We ran r2SCAN with HSE06 band edges on Mg at the Sc position in orthorhombic perovskite scandium orthoaluminate (remark: further charges may be stable) and found that its number of unpaired spins in charge state 0 is 1 and its number of unpaired spins in charge state -1 is 0.00.